Simulation summary

PBEsol run on CaMoTeO6 [P-421m], compare: mixture finished: V0 (PBEsol) = 14.09 Å3/atom, PBEsol formation energy = -2.036 eV/atom
crystal optics for second-harmonic generation (r²SCAN's bands, shifted to HSE06's gap) run on KCdAs3O6 [No. 143], wavelength: 1064 finished: walk-off angle ρ for the best phase-matched direction at 1064 nm = 4.2 degrees, birefringence Δn at 1064 nm = 0.105, shortest phase-matched second-harmonic wavelength = 400 nm
r2SCAN run on rhombohedral calcium uranate finished: electronic contribution to the dielectric constant = 5.63, min. optical phonon freq. (Γ point) = 161 cm-1, maximum zone-center phonon frequency with LO-TO splitting = 757 cm-1, mean polar phonon frequency = 301 cm-1
a learned potential, on a structure that the potential relaxed and DFT didn't run on In9Ta4F24 (indium tantalum fluoride) [No. 147] finished: volume of the MLFF-optimized structure without DFT optimization = 19.71 Å3/atom, MLIP formation energy (MLIP-relaxed structure, no DFT relaxation) = -2.557 eV/atom, MLIP energy above competing phases (MLIP-relaxed structure, no DFT relaxation) = 61 meV/atom